Simulation summary

Q: What does optB86b-vdW give for La₂Ba₂As₃ in R3̄m, #166?
A: The sliding energy barrier is 0.46 meV Å⁻² and the energy barrier for interlayer sliding at the more resistant gap if two exist is 0.46 meV Å⁻².

Task: estimate the r2SCAN result for Ir₂GaO₆ in Cmmm, #65.
Answer: calculated band gap 0.0 eV